Computed values

## a 2-atom Pd cluster on TiN(111), with a full layer of NH in the places of the next N, lowest flat-lying form
r2SCAN+rVV10 results
remark: an idealized termination; the flat form isn't level
shortest Pd-Pd distance in the cluster: 2.57 angstrom
nearest-neighbor distance to a surface H atom: 1.91 angstrom
sum of the Bader charges of the cluster atoms: -0.11 e
cluster-projected net spin moment, Hirshfeld scheme: 0.0 μ_B
E_adh, frozen free-cluster reference (positive = bound): 2.02 eV